Computed values

- KAg3Mn(CN)6 (P312, trigonal): DFT (r2SCAN) density 2.93 g/cm3, formation energy ΔE_cp relative to the most competing phases 297 meV atom⁻¹, E_coh per atom 4.99 eV per atom
- ScTi4S4 (Cm, monoclinic): DFT (r2SCAN) density 3.86 g/cm3, E_coh per atom 5.32 eV per atom, N(E_F) 0.523 per eV per atom